Calculated properties

Task: estimate the optB86b-vdW result for S-In-In-Se-Se-In-In-S (bottom to top) In₂SSe bilayer of GaSe-type layers in AbbA BaaB stacking (site letters run upward through the stack, cations lowercase and anions uppercase) (remark: not checked against measurements).
Answer: interlayer shear mode frequency in the rigid-layer approximation 12.3 cm^-1 and interlayer breathing mode of rigid layers 25.3 cm^-1

Task: estimate the BEEF-vdW on rev-vdW-DF2 geometries result for an ordered monolayer of the amine C4H11N (R-NH2 → RNH2*, R = butyl) on bare AlN(10-10) (4.32 molecules per nm², 2 per cell) (remark: this kind of calculation missed its lab check; such changes were mostly too negative; protons moved, so the layer isn't quite the equation's product).
Answer: Φ_coated − Φ_uncoated (step in E_vac at zero band bending) -0.22 eV

Q: What does RPBE//rev-vdW-DF2 give for the cleavage of H₂O₂* into OOH* and H* on the (111) face of rhodium predosed with 2.5 Me-amd per square nanometre (1.57 nm² cell, Me-amd: N,N'-dimethylacetamidinate) (remark: a reactant or product has no intact minimum; the clean surface's value is doubtful; the clean surface's cell may differ in width)?
A: The change in apparent activation energy relative to the clean surface, both measured from the gas phase is 0.00 eV.

Q: What does LAK on r2SCAN geometries give for an In atom (bonded to 5 O; 3.23 Å from the defect) at an O vacancy holding two H (charge +2; as one H on metal and a hydroxyl; the missing O was bonded to 3 In; nearest metals In at 2.2 Å, In at 2.3 Å, In at 2.4 Å, In at 3.2 Å and In at 3.2 Å) in non-crystalline In₂O₃ (remark: such values missed their lab check, which had only other elements; a learned potential made the glass)?
A: The ¹¹⁵In NMR quadrupolar coupling parameter C_Q is -258 MHz.

Q: What does HSE06-D3(BJ)//r2SCAN+rVV10 give for the ligand transfer F* + Al(CH3)3 → CH3* + AlF(CH3)2, which hands CH3 to a top Hf atom (originally bonded to 5 F and 3 O; already with 1 CH3 in place of as many F) on fluorinated (1̄11) facet of m-HfO₂ carrying 18.3 F per square nanometre (in-plane supercell area: 1.31 nm2) (remark: r2SCAN+rVV10 missed its lab check on barriers; a higher saddle may lie on the way; a surface atom is also pulled from its site; the starting surface has a lower form; the surface is metastable, as it has a lower form)?
A: The barrier height measured from the adsorbed state is 0.81 eV, the energy of the transition state relative to the isolated reactants is -0.10 eV and the E_a,rev (from the adsorbed products) is 1.62 eV.

Task: estimate the rev-vdW-DF2//r2SCAN+rVV10 result for the etch step (*N)SiF3 + HF(g) + H2O(g) → *NH + H2O(g) + SiF4(g) (HF breaking the last Si-N back bond, with H2O as the proton's relay; once the site has reacted with 2 HF) on (0001) surface of β-Si₃N₄ terminated by OH (6.0 nm⁻²) and NH (6.0 nm⁻²) (lateral cell size: 1.50 nm²) (remark: not checked against measurements; the reference surface relaxed to a lower form; the surface is metastable, as it has a lower form).
Answer: overall reaction energy (isolated reactants to isolated products) -0.73 eV, energy of reaction from infinitely separated reactants to surface-bound products prior to desorption -1.54 eV and total desorption energy of the two gaseous products 0.81 eV

Q: What does HSE06 (relaxed in HSE06) give for interstitial H in amorphous In-Mg-O with an In/Mg atomic ratio of 5/1 (remark: a learned potential made the glass; not checked against measurements; leaves out levels buried in the valence band; some of its traps are shallow in r2SCAN, and may ionise in a larger cell)?
A: The σ over sites of the occupied KS defect-level energy (q = -1, OH beside two trapped electrons) is 0.33 eV.

Task: estimate the HSE06 result for interstitial H near the interface of HfO2 on Ge(001) (1.4 Å into the amorphous HfO2 from interface 2, the lower (001) face of Ge against HfO2, bonded to 1 O at charge +1, bonded to 2 Hf at charge -1) (remark: one site in one model; its depth differs with its charge).
Answer: total spin magnetisation in charge state -1 0.00 μ_B, H–Hf bond length, the shortest bond of the H atom, in charge state -1 1.995 Å and intrinsic atomic orbital (IAO) partial charge of H in charge state -1 -0.34 e

Task: estimate the HSE06 on r2SCAN geometries result for substitutional In on the Ga site at a perfect screw dislocation in gallium monophosphide (GaP) (space group F4̄3m) (Burgers vector 1/2⟨110⟩, line along ⟨110⟩, core structure: glide set, reconstructed with a double period, one defect per 15.4 Å of line) (remark: not checked against measurements).
Answer: lowest-formation-energy charge state in the dislocation core, E_F at midgap 0.00 e, thermodynamically stable defect charge state in bulk, midgap Fermi level 0.00 e, +2/0 charge-state transition energy at the dislocation core, referenced to the bulk valence band edge 0.44 eV and 0/-1 charge-state transition energy at the dislocation core, referenced to the bulk valence band edge 1.67 eV

Q: What does DLPNO-CCSD(T)/CBS//B3LYP-D4 plus ωB97M-V/SMD solvation give for the aqueous cleavage of the Si-H bond of Si(SiH3)2(OH)-H (a cluster model of silicon) by OH⁻ (3 further explicit waters, etchant at 1 mol/L, associative path) (remark: this method missed its lab check; the change with temperature is unreliable; rough, as its top isn't a saddle)?
A: The log10(k_Eyring/s⁻¹) per bond at 80 °C with 1 mol/L etchant is 3.1.

Q: What does rev-vdW-DF2 give for *MoOCl₄ → *MoCl₄ + *O on Mo(321) predosed with aluminum to 5.4 atoms nm⁻² (periodic surface cell of 1.11 square nanometres) (remark: this method missed its lab check on clean surfaces' barriers)?
A: The transition-state energy referenced to the vapor-phase reactant is -4.75 eV.

Q: What does PBE0-D3(BJ)//ωB97X-D3(BJ) give for dissociative electron attachment to TaCl₄(hexafluoroacetylacetonate) in the gas phase, giving TaCl₄ + the hexafluoroacetylacetonate anion (hfac: hexafluoroacetylacetonato) (remark: not checked against measurements)?
A: The thermochemical reaction threshold ΔE(0 K) is 0.17 eV.

Task: estimate the r2SCAN+rVV10 result for a free-standing (01-11) film of 6 cation layers cut from hexagonal (P-3m1) La2O3 (indexed on a 3.9 × 3.9 × 6.1 Å cell, 2×1 cell, with 3 HF taken up on each face per 55 Å² cell) (remark: not checked against measurements).
Answer: effective coordination number (ECN) in cation layer 1 from the surface, top and bottom averaged 6.2, effective coordination number (ECN) in cation layer 2 from the surface, top and bottom averaged 6.0 and effective coordination number (ECN) in cation layer 3 from the surface, top and bottom averaged 5.9

Q: What does r2SCAN+rVV10 give for ZrO₂ in the tetragonal P42/nmc phase with 3.12% barium and 3.12% molybdenum substitution on the cation sublattice (cell and ions relaxed to zero stress, single Zr₃₀BaMoO₆₄ SQS cell) (remark: not checked against measurements)?
A: The shortest pseudocubic lattice parameter is 5.108 Å, the intermediate edge length of the pseudocubic cell is 5.120 Å and the long-axis lattice parameter of the pseudocubic cell is 5.241 Å.

Q: What does CCSD(T)//ωB97X-D3(BJ) give for gaseous V(OMe)3 (name: trimethoxovanadium) (remark: not checked against measurements; a large triples correction)?
A: The vertical ionisation energy (VIE) is 7.20 eV and the AIE is 6.36 eV.

Q: What does optB88-vdW//rev-vdW-DF2 give for SiH₃CH₃* dissociation to SiH₂CH₃* and H* on the Co/Si-terminated CoSi(100) surface with 13.7 preadsorbed Si atoms per nm² (periodic surface cell of 1.17 square nanometres) (remark: not checked against measurements)?
A: The reaction energy at infinite separation of the adsorbed species is -1.02 eV.

Task: estimate the PBEsol ΔSCF on HSE06 geometries result for an O atom (bonded to 4 Al at 1.77 to 2.15 Å; 4.8 Å from the defect's centre; 5.0 Å into the amorphous Al2O3 from the interface) at an O vacancy (charge +2; 0.8 Å into the amorphous Al2O3 from the interface) in a stack of Al2O3 on cation-terminated In0.5Ga0.5As(001) (remark: atoms' shifts narrowly missed their lab check; one small model of the interface; the alloy is an ordered stand-in; atoms move off their sites).
Answer: XPS binding-energy shift of O 1s from the same atom's defect-free value 1.21 eV, O 1s binding-energy shift excluding final-state screening, vs. the same atom with no defect 1.43 eV and final-state contribution to the O 1s core-level shift relative to the same atom without the defect -0.22 eV

Q: What does PBEsol ΔSCF on r2SCAN+rVV10 geometries give for a C atom (in CH5OSi; bonded to 3 H and Si) of the adsorbed product of the step O-SiHMe(OEt)* + H2O → O-SiHMe(OH)* + EtOH (earlier: SiHMe(OEt)2 binds at O-H and loses OEt as EtOH) on amorphous SiO₂ surface at a coverage of 4.1 OH per nm² (areal coverage of 0.69 per square nanometer) (remark: its lab check passed, but had no case like this; one small patch, and a learned potential made the glass; the surface is metastable, as it has a lower form; the product may have lower forms)?
A: The C 1s binding energy (referenced to the vacuum level of the adsorbate-free surface, calibrated to one measured line) is 290.16 eV.

Q: What does rev-vdW-DF2 give for TaCl₅(ads) → TaCl₄(ads) + Cl(ads) on Al₃Ta(110) (Al termination, H precoverage 17.2 nm⁻²) (periodic surface cell of 1.4 square nanometres) (remark: the surface itself rearranges; the search may have missed a lower arrangement of the layer; may include a further rebuilding of the surface)?
A: The Ta-Cl bond length in the transition state (breaking bond) is 2.86 Å, the TS imaginary mode frequency with a frozen slab (absolute value) is 7 cm^-1, the q_Bader(ads) at the TS is -0.42 e and the ZPE correction to E_a,fwd is 0.00 eV.

Q: What does RPBE give for a C-vacancy complex in diamond-cubic germanium (space group Fd3̄m) (at the experimental lattice parameters, charge state -3, C_3v symmetry)?
A: The average C–Ge bond length (3 bonds of the defect C, 64-site supercell, single k-point) is 1.984 Å.

Q: What does HSE06 + transition-state theory with r2SCAN prefactors give for H_O (one H on an O site) in amorphous In-Sn-Zn oxide with In:Sn:Zn = 4:1:1 (site-averaged) (remark: a learned potential made the glass; not checked against measurements; in r2SCAN it would probably ionise first at some sites)?
A: The lg(k/s⁻¹) at 100 °C of the lowest-barrier reaction turning metal-bound H into hydroxyl, q = +1 is 1.3, the lg(k/s⁻¹) at 250 °C of the lowest-barrier reaction turning metal-bound H into hydroxyl, q = +1 is 4.8 and the lg(k/s⁻¹) at 400 °C of the lowest-barrier reaction turning metal-bound H into hydroxyl, q = +1 is 6.7.

Q: What does ωB97M-V/SMD//B3LYP-D4 give for Ga–O bond cleavage in Ga(OH)₂(H₂O)-OGa(OH)₂(H₂O) (Ga₂O₃ cluster model) by HO₂⁻ in aqueous solution with the anion's O–O bond left intact (plus 3 explicit H2O, etchant conc. 1 M, route beginning with attachment of the incoming group to the metal) (remark: this method missed its lab check; includes the metal's uptake of water; the metal may hold too few waters; forms with a further bridge, which can be much lower, were left out)?
A: The ΔG_TS1 referenced to the separate reactants (Ga–O bond making and H transfer, T = 25 °C) is -20.6 kJ mol⁻¹, the Gibbs free energy change from the separated reactants to the bond-intact intermediate bearing a new non-water ligand on the metal center at 25 °C is -52.8 kJ mol⁻¹ and the ΔG of TS2 vs. separated reactants (Ga–O cleavage, 25 °C) is -18.2 kJ mol⁻¹.

Q: What does PBEsol on rescaled r2SCAN geometries give for the bound Cl–vacancy pair, with the vacancy on the C site, in columbium carbide (NbC) (space group Fm3̄m) (Cl with 6 Nb and 12 C neighbors, incl. vacancy formation, μ_Cl from HCl with H₂ released, μ_C from pure C) (remark: not checked against measurements; the defect's cell may have distorted, which slightly raises its energy)?
A: The solution energy without ZPE correction is 3.00 eV and the impurity solution energy after r2SCAN zero-point correction is 3.01 eV.

Q: What does HSE06 give for a C interstitial defect in paratellurite (tellurium(IV) oxide) (remark: this charge state isn't settled)?
A: The shortest C–O separation, defect charge +1 is 1.27 Å.